First-principles data

Within GAM, Co substituting for Pd in HfPdCu (P4/nmm) (1 in 8) is found to have a substitution energy E_sub of 1.12 eV.
Within r²SCAN, the (110) surface plane of cubic AlAg2Y (Fm-3m) (7.1 Å film) is found to have a nearest-neighbor distance averaged over all atoms of 2.873 angstrom, a slab thickness between the outermost nuclei of 5.051 angstrom and a closest atom–atom distance of 2.841 angstrom.
Within MACE-MPA-0 (machine-learned potential), the neutral point defect V(K) (site 2 of 2) in trigonal Hf5K4O12 (P-3m1) (42-atom cell, from the pure elements) is found to have a ΔEf of 3.52 eV.
Within HSE06, the (11-20) surface of Y3C2 (P-3m1) (5.4 Å film) is found to have a calculated energy gap of 0.00 eV.
The (110) surface plane of tetragonal Ti4HfN5 (I4/mmm) (4.3 Å film) was studied in AM05 (remark: doubtful), where its density of states within about 0.2 eV of the Fermi energy equals 0.454 states/eV per atom.
The (110) surface plane of tetragonal PdTa5 (P4/mmm) (9.3 Å film) was studied in HISS, where its vacuum work function equals 4.75 eV.
Within LAK, the neutral point defect V(Sb) in rhombohedral Al7P4Sb3 (R3) (42-atom cell) is found to have a net spin magnetisation per cell of 1 μB and a largest atomic spin magnetic moment of 0.101 μB.
Within r²SCAN, a two-dimensional (2D) nanosheet of monoclinic MnCaCl4 (P2/m) (2 layers) is found to have an E_vac − E_VBM of 7.00 eV.
Within r²SCAN, monoclinic AlInSe2 (C2/c) is found to have a volume per atom of 27.4 Å^3/atom.
trigonal GaTl2LiF6 (P-3m1) was studied in HSE06, where its unit-cell parameter a equals 6.036 angstrom and its cell parameter along the c axis equals 5.084 angstrom.
Within rVV10, a two-dimensional (2D) nanosheet of rhombohedral GeTiTe3 (R-3) (1 layer) is found to have a heat of formation of -0.23 eV/atom.
Mg substituting for Zn (site 2 of 3) in Ca5Zn3 (Fmmm) (1 in 12) was studied in HSE06, where its substitution energy E_sub equals 0.58 eV.
A neutral In interstitial in In3Ga4AlSb8 (Pm) (32-atom cell, from the pure elements) was studied in PET-OMat-S (machine-learned potential), where its ΔEf equals 1.77 eV.
Within LDA, the (110) surface of Rb4Hg2O (C2/m) (4.1 Å film) is found to have a density of states within about 0.2 eV of the Fermi energy of 0.625 states/eV per atom.
The (110) surface plane of tetragonal Nb5Ta3 (P4/mmm) (11.6 Å film) was studied in HSE06, where its density of states within about 0.2 eV of the Fermi energy equals 1.063 states/eV per atom.
The point defect Ge(Al) (site 2 of 2) in monoclinic Al3Ga2P5 (C2) (1 in 9) was studied in PBEsol+D3(BJ) (remark: doubtful: it includes the strain energy of another functional's geometry), where its substitution energy E_sub equals 1.83 eV.
Within PBEsol, TaSnSe4 (C2/m) is found to have a density of states within about 0.4 eV of the Fermi energy of 0.343 states/eV per atom.
Within HSE06, the (001) surface plane of tetragonal Zr8Sc (I4/mmm) (4.4 Å film) (remark: doubtful: it includes the strain energy of another functional's geometry) is found to have a surface formation energy of 1.26 J m⁻².
Within PBEsol, La7Pt2Te2 (Imm2) is found to have a density of states within about 0.4 eV of the Fermi energy of 1.106 states/eV per atom.
Within PET-OMAD-S (machine-learned potential), the (100) surface plane of tetragonal AlIn4P5 (I-4m2) (4.1 Å film) is found to have a surface formation energy of 0.64 J m⁻².
Within HSE06, the (0001) surface plane of trigonal SnAu2In2 (P-3m1) (12.8 Å film) (remark: doubtful) is found to have a vacuum work function of 3.96 eV.
Within r2SCAN+SOC, the neutral point defect Mg(Ca) in orthorhombic RhMg4Ca (Pmma) (24-atom cell) is found to have a density of states within about 0.4 eV of the Fermi energy of 0.484 states/eV per atom.
Within r²SCAN, the point defect Sn(Nb) (site 2 of 5) in trigonal Al2Nb5TiC4 (P3m1) (1 in 20) is found to have a unit-cell parameter a of 3.126 angstrom, a cell parameter along the c axis of 19.10 angstrom, a ⟨d⟩ from the doped site to its 3 NNs of 2.546 angstrom and an atomic volume change ΔΩ/Ω0 of 0.807 %.
tetragonal AuIrHf4 (P4/mmm) was studied in HSE06, where its density of states within about 0.4 eV of the Fermi energy equals 0.396 states/eV per atom.